DFT results

Formula; Space group; System; Theory; Remark; Axial ¹⁸¹Ta hyperfine coupling b (A∥ = a + 2b) [MHz]
m-hafnia; -; (Ta_Hf + S_O) complex, charge 0, spin 1/2, on the O site with 3 Hf at a mean 2.08 Å, about C1 symmetry, nucleus: Ta with 6 O at 2.08 to 2.21 Å and 1 S at 2.32 Å, part of the defect and with the most spin; HSE06; "transition-metal guests' couplings missed their lab check; the orbital term is left out, and may be large; the isotropic part lacks core polarization; in a test radical the isotropic part was over 25% off the all-electron value"; -57.8
HZO (HfZrO4); Pc; Ta_Hf, polar orthorhombic phase, Hf and Zr in alternate (001) planes, charge 0, spin 1/2, about C1 symmetry, nucleus: Ta with 7 O at 2.03 to 2.27 Å, part of the defect and with the most spin; HSE06; "transition-metal guests' couplings missed their lab check; the orbital term is left out, and may be large; the isotropic part lacks core polarization; in a test radical the isotropic part was over 25% off the all-electron value"; -76.0